First-principles data

Task: estimate the r2SCAN result for an In atom (bonded to 6 O; 3.93 Å from the defect) at an O vacancy holding one H (charge +1; as H on metal; the missing O was bonded to 1 In and 2 Zn; nearest metals Zn at 1.8 Å, In at 2.2 Å, Zn at 2.3 Å, In at 2.8 Å and Ga at 3.1 Å) in a-InGaZnO4 model prepared by cooling at 270 K/ps (remark: such values missed their lab check, which had only other elements; a learned potential made the glass; includes a lasting rearrangement of the glass).
Answer: ¹¹⁵In NQCC (C_Q) -213 MHz and electric field gradient asymmetry parameter 0.59

Task: estimate the LAK on r2SCAN geometries result for an In atom (bonded to 5 O at 2.06 to 2.32 Å) in amorphous In2O3 (defect-free, quenched sample 3) (remark: such values missed their lab check, which had only other elements; a learned potential made the glass).
Answer: ¹¹⁵In NQCC (C_Q) -183 MHz